Calculated properties

Calculations on the reaction CH3CC(O)CCHCHC* + O* → CH2CC(O)CCHCHC* + OH* on Ir(111) with harmonic transition-state theory on optB88-vdW//rev-vdW-DF2 (remark: the same calculation in rev-vdW-DF2 missed its lab check on barriers) yield a log10 of the forward rate constant in s⁻¹ (200 °C, per site at unit coverages) of 1.6, a log10 of the forward rate constant in s⁻¹ (300 °C, per site at unit coverages) of 3.6, a log10 of the forward rate constant in s⁻¹ (400 °C, per site at unit coverages) of 5.0 and a log10 of the backward rate constant in s⁻¹ (300 °C, per site at unit coverages) of 2.9.
With ωB97M-V without VV10//ωB97X-D3(BJ), we obtain for gaseous BMe2(NMe3) (name: dimethyl(trimethylamine)boron) a dipole moment of 4.81 D.
With LAK on r²SCAN geometries, we obtain for an O atom (bonded to 3 In; 3.28 Å from the defect) at an O vacancy holding one H (charge -1; as H on metal; the missing O was bonded to 1 In, 1 Ga and 1 Zn; nearest metals In at 1.6 Å, Ga at 1.7 Å, Zn at 2.5 Å, Zn at 2.7 Å and Ga at 3.7 Å) in glassy InGaZnO₄ (remark: such values missed their lab check; a learned potential made the glass; metals trap two of the electrons, and in HSE06 such forms are almost never as stable as charge +1) a quadrupole coupling C_Q of ¹⁷O of 5.06 MHz.
With transition-state theory on optB88-vdW//r²SCAN+rVV10, we obtain for the reaction [C2H3O2]* + Mo(CO)6 → [C2H3O2]Mo(CO)5* + CO at a full inhibitor layer of acetic acid (bound by AcOH + NH2* → C2H3O2* + NH3; 4.3 per nm²) on amorphous Si₃N₄ with 4.3×10¹⁴ cm⁻² NH₂ and 4.3×10¹⁴ cm⁻² NH (1.16 nm² cell, gas at 10 Pa) (remark: not checked against measurements; its edge-sharing tetrahedra may be unusually reactive; one patch of a glass that a learned potential made; the slab has a lower form; with estimated vibrations) a log10 of the net rate per site in s⁻¹, ignoring competing reactions (150 °C) of -7.7, a log10 of the net rate per site in s⁻¹, ignoring competing reactions (250 °C) of -6.3 and a log10 of the net rate per site in s⁻¹, ignoring competing reactions (350 °C) of -5.3.
With r²SCAN-D4//ωB97X-D3(BJ), we obtain for the gas-phase ion-pair formation e⁻ + BCl2(NEt2) → BCl(NEt2)⁺ + Cl⁻ + e⁻ (remark: not checked against measurements) a thermochemical threshold energy at 0 K of 7.67 eV.
Calculations on SiH₃CH₂CHCH₂/RhSi(011) (MnP-type, Si-terminated, axes b < a < c) with RPBE//rev-vdW-DF2 (remark: the same calculation in rev-vdW-DF2 missed its lab check) yield an adsorption energy (negative if bound) of -0.10 eV and a formation energy (against CH4(g), SiH4(g) and H2(g)) of 3.27 eV.
Calculations on an O atom (bonded to 3 In and 2 Zn; 3.06 Å from the defect) at interstitial H (charge +1; as a hydroxyl; nearest metals Zn at 2.4 Å, Zn at 2.4 Å, Zn at 2.6 Å, Zn at 2.7 Å and Zn at 2.7 Å) in amorphous oxide of In and Zn in the atomic ratio 1:5 with r²SCAN (remark: such values missed their lab check; a learned potential made the glass) yield a quadrupole coupling C_Q of ¹⁷O of 3.00 MHz and a field-gradient asymmetry η of 0.40.
With PBE0-D3(BJ)/SMD//B3LYP-D4 with 12 explicit outer waters, we obtain for [Cd(C₆H₅N₃)(H₂O)₅]²⁺(aq) ⇌ [Cd(C₆H₄N₃)(H₂O)₅]⁺(aq) + H⁺(aq) (ligand, in any protonation state: benzotriazole) (remark: the same calculation in ωB97M-V/SMD missed its lab check; the method's mean absolute error on like measurements is 2.2 log units) a pKa at 25 °C of 5.7.
With transition-state theory with Eckart tunneling on r²SCAN-D4//ωB97X-D3(BJ), we obtain for the vapor-phase oxidative addition (OA) step RhCl(CO) + H₂O → RhH(OH)Cl(CO) (remark: the same calculation in ωB97M-V missed its lab check on rates; needs a change of spin, so may be far slower; may be far slower at low pressure) a log10 of the rate constant in cm³ molecule⁻¹ s⁻¹ (100 °C, singlet path, high-pressure limit) of -13.2, a log10 of the rate constant in cm³ molecule⁻¹ s⁻¹ (200 °C, singlet path, high-pressure limit) of -13.1, a log10 of the rate constant in cm³ molecule⁻¹ s⁻¹ (300 °C, singlet path, high-pressure limit) of -12.9 and a log10 of the rate constant in cm³ molecule⁻¹ s⁻¹ (400 °C, singlet path, high-pressure limit) of -12.8.
With CCSD(T)//ωB97X-D3(BJ), we obtain for gaseous InMe(PH3) (name: methyl(phosphine)indium) (remark: not checked against measurements; more diffuse functions might bind the anion more) an adiabatic electron affinity of 0.06 eV and an anion vertical detachment energy of 0.13 eV.
With a collision-limit estimate on r²SCAN-D4//PBE0-D3(BJ), we obtain for the gas-phase reaction [YF3]2 → 2 YF3 (remark: not checked against measurements) a log10 of an upper bound on the high-pressure rate constant in s⁻¹ (200 °C) of -9.3, a log10 of an upper bound on the high-pressure rate constant in s⁻¹ (300 °C) of -4.5 and a log10 of an upper bound on the high-pressure rate constant in s⁻¹ (400 °C) of -1.1.
Calculations on the surface reaction cyclo[C(CCH₃)CHCHCHCH]* → cyclo[C(CCH₃)CCHCHCH]* + H* over the Si-terminated (111) plane of CoSi₂ with harmonic transition-state theory on rev-vdW-DF2 (remark: this method missed its lab check on barriers) yield a log10 of the forward rate constant in s⁻¹ (200 °C) of 9.2, a log10 of the forward rate constant in s⁻¹ (300 °C) of 9.9, a log10 of the forward rate constant in s⁻¹ (400 °C) of 10.5 and a log10 of the backward rate constant in s⁻¹ (300 °C, per site at unit coverages) of 8.5.
Calculations on the reaction O-H* + Hf(MeCp)2Me(OMe) → O-Hf(MeCp)2(OMe)* + CH4 (Hf(MeCp)2Me(OMe) = methoxo(methyl)bis(methylcyclopentadienyl)hafnium) at a full inhibitor layer of butanethiol (bound by BuSH + OH* → C4H9S* + H2O; 3.3 per nm²) on amorphous HfO2 with 6.7 OH per nm² (1.19 nm² cell, gas at 10 Pa) with transition-state theory on ωB97M-V//r²SCAN+rVV10 (remark: not checked against measurements; a surface atom is drawn up, over an unknown barrier; an unconfirmed saddle; one patch of a glass that a learned potential made; with estimated vibrations) yield a log10 of the rate constant of the reaction from the adsorbed state in s⁻¹ (250 °C) of -16.0.
Calculations on H2 adsorbed on methylated amorphous SiO2 (a model of SiOCH), with 2.8 Si-CH3 and 1.4 OH per nm², carrying the product of O-H* + RuCp2 → O-Ru(C5H5)* + CpH (1.45 nm² cell) with r²SCAN+rVV10 (remark: not checked against measurements; one patch of a glass that a learned potential made; the slab may have a lower form) yield a molecular adsorption energy (negative if bound) of -0.50 eV.
With rev-vdW-DF2//r²SCAN+rVV10, we obtain for tricarbonyl(cycloheptatriene)molybdenum adsorbed on a full inhibitor layer of bis(dimethylamino)dimethylsilane (bound by SiMe2(NMe2)2 → SiC4H12N* + C2H6N*; 1.3 per nm²), less one molecule per cell, on bare W(110) (1.48 nm² cell) (remark: not checked against measurements; the adsorbed molecule has taken so much charge that it has all but reacted) a molecular adsorption energy (negative if bound) of -4.59 eV.
Calculations on polar α-In₂Se₃-type monolayer Ga₂Se₃ covered with a monolayer of MoSe₂ (2×2 on √3×√3 cells, rotated by 30°, the polar layer strained to fit, the polar layer's dipole towards MoSe2, which lies on its fourfold side) with rev-vdW-DF2 (remark: not checked against measurements) yield a valence band offset (MoSe2's edge minus the polar layer's) of -0.402 eV and a valence band edge of MoSe2 relative to the vacuum below the polar layer of -6.568 eV.
With r²SCAN, we obtain for the C-H pair (C_{Si}–Hᵢ) in 4H-silicon carbide [No. 186] (4H polytype, charge +1, Cs symmetry, local vibrational mode: the 6th highest of 6, mostly of atoms other than the defect's H and C, in a phonon gap) a share of the mode's kinetic energy (on a C 1.53 Å from the defect's C, the higher in share of 2 such) of 0.43, a share of the mode's kinetic energy (on a C 1.54 Å from the defect's C) of 0.19, a share of the mode's kinetic energy (on a C 1.53 Å from the defect's C, the lower in share of 2 such) of 0.07 and a share of the mode's kinetic energy (on the defect's H) of 0.03.
With LDA on r²SCAN+rVV10 geometries, we obtain for a shorted capacitor of tetragonal (P4mm) BaTiO3 (001) between TiN(001) electrodes (17 cation planes thick, ending in BaO, rock-salt TiN strained to fit the film, abrupt single-domain model) (remark: not checked against measurements; the electrode is strained by up to 6.1%; carriers spilled into the film in r2SCAN+rVV10, so barriers and fields reflect a pinned band edge, not the interface) an out-of-plane electric field in the film (negative if it opposes the polarization) of 1.5 MV/cm.
Calculations on W-site Mn paired with a neighbouring S vacancy in free-standing ML 2H-WS₂ with r²SCAN+rVV10 (remark: a lower bound, as the guest's own compounds aren't counted; not checked against measurements) yield a formation energy when neutral (W-rich, with Mn from α-Mn) of 2.69 eV and a formation energy when neutral (S-rich, with Mn from α-Mn) of 1.42 eV.
With PBE0-D3(BJ)/SMD//B3LYP-D4, we obtain for the oxidation of the Si–Ge bond in the SiGe cluster model Si(GeH₃)(OH)₂-GeH₃ by HOCl in aqueous solution (3 further explicit waters, etchant at 1 mol/L, multistep oxidation) (remark: this method missed its lab check; in ωB97M-V/SMD it lies below a neighboring minimum, so is no barrier from that side) a Gibbs energy of the first transition state relative to the separated reactants (Si-O forms and H transfer, 25 °C) of 62.2 kJ/mol.
With optB88-vdW//rev-vdW-DF2, we obtain for Al(N(CH3)2)2(EtCp) adsorbed on Al/Co-terminated CoAl(110) (remark: the same calculation in rev-vdW-DF2 missed its lab check on binding energies) a harmonic free energy of adsorption at 10 Pa (200 °C) of -1.52 eV, a harmonic free energy of adsorption at 10 Pa (300 °C) of -1.16 eV and a harmonic free energy of adsorption at 10 Pa (400 °C) of -0.80 eV.
With r²SCAN+rVV10, we obtain for the band of the bend of SiH bonded to Si (one mode per cell) at the reacting site after the step Si2H5* → SiH* + SiH4(g) (at two bonded surface atoms (Si-Si2H5 and Si-H)) on otherwise H-terminated Si(110) (1.3 nm² cell) (remark: not checked against measurements; this method's intensities are noisy on Si and Ge, and weak ones by twofold or more; the product may have lower forms) an infrared intensity (per cell, field normal to the surface) of 0.3 km/mol.
Calculations on Pca2₁ HfO₂ with 18.8% Ce on the cation sites (stress-free, one quasi-random Hf26Ce6O64 cell, uniform polarization reversal through the tetragonal structure) with r²SCAN (remark: not checked against measurements) yield a switching barrier of 42.9 meV per formula unit, an energy of the reversed state relative to the start, with the dopants left in place of 1.1 meV per formula unit and a spontaneous polarization (half the charge switched along c) of 43.7 μC/cm².
With PBE0-D3(BJ)//ωB97X-D3(BJ), we obtain for the InF(NH₂)⁺ + NH₂ + 2e⁻ channel in electron ionization of gas-phase InF(NH₂)₂ (remark: not checked against measurements) a thermochemical threshold energy at 0 K of 10.59 eV.